Task: estimate the MS-B86bl result for Y₅Ge₂O₁₂ (space group C2/m) (remark: doubtful: it includes the strain energy of another functional's geometry).
Answer: E_f -2.83 eV per atom

Task: estimate the HSE06 result for SrMnIn₃ (space group Pm3̄m).
Answer: E_f -0.13 eV per atom

Task: estimate the LDA result for TaAg (space group P4/mmm).
Answer: E_f 0.29 eV per atom

Task: estimate the rev-vdW-DF2 result for Hf₂SnSe₄Te₂ (space group C2/m).
Answer: E_f -0.81 eV per atom